Simulation summary

When the Rh(100)/single-layer WSe2 contact is calculated with r²SCAN+rVV10, the unrelaxed W_sep is 1.32 J/m², the vertical separation dz at the interface is 2.35 Å, the WF of the contact is 5.20 eV and the E_vac(with sheet) − E_vac(without sheet) is -0.802 eV. We ran r²SCAN+rVV10 with HSE06 band edges on Pmc2_1 AlGaN2(010) [wurtzite (10-10)] grown on Pnma GeS(100) and found that its ΔEv (AlGaN2 relative to GeS) is -1.61 eV and its ΔEc (AlGaN2 relative to GeS) is 1.09 eV. We ran r²SCAN+rVV10 on monoclinic TaNb2Te6 in C2/m and found that its shear modulus is 26 GPa and its Young modulus is 64 GPa. We ran r²SCAN+rVV10 with HSE06 band edges on F-43m CdSe(111)A grown on R-3m Cs2O(0001) and found that its ΔEv (CdSe relative to Cs2O) is -1.49 eV and its ΔEc (CdSe relative to Cs2O) is -2.36 eV. When LaScO3/KTaO3 on LaScO3(001) is calculated with a dielectric-dependent hybrid with spin–orbit coupling, the ΔEv (LaScO3 relative to KTaO3) is -0.0623 eV, the calculated energy gap of LaScO3 is 6.17 eV and the calculated energy gap of KTaO3 is 3.65 eV. We ran HSE06 with spin–orbit coupling on the In0.0625Al0.4375Ga0.5As/In0.625Al0.25Ga0.125P heterojunction (substrate: InP(001)) and found that its ΔEc (In0.625Al0.25Ga0.125P relative to In0.0625Al0.4375Ga0.5As) is 0.0415 eV, its ΔEv (In0.0625Al0.4375Ga0.5As relative to In0.625Al0.25Ga0.125P) is 0.365 eV, its calculated energy gap of In0.0625Al0.4375Ga0.5As is 1.32 eV and its calculated energy gap of In0.625Al0.25Ga0.125P is 1.73 eV. We ran r²SCAN+rVV10 on Cu(111) on LiYF4(101) (scheelite structure) and found that its film–substrate separation is 2.15 Å. When P2_12_12_1 BaSiO3(001) grown on P6_3mc BeO(10-10) is calculated with r²SCAN+rVV10 with HSE06 band edges, the ΔEv (BaSiO3 relative to BeO) is -0.0344 eV and the ΔEc (BaSiO3 relative to BeO) is -3.17 eV.